formula  case  functional  remark  ¹⁷O quadrupolar coupling constant C_Q [MHz]  asymmetry ηQ of the quadrupole coupling tensor
low-density amorphous InGaZnO4 (5.53 g/cm³)  O atom (bonded to 1 In, 1 Ga and 1 Zn; 3.84 Å from the defect) at interstitial H (charge -1; as a hydroxyl; nearest metals Zn at 2.4 Å, Zn at 2.4 Å, Ga at 2.5 Å, In at 2.9 Å and Ga at 2.9 Å)  r2SCAN meta-GGA  such values missed their lab check; a learned potential made the glass; metals trap two of the electrons, and in HSE06 such forms are almost never as stable as charge +1; includes a lasting rearrangement of the glass  5.33  0.59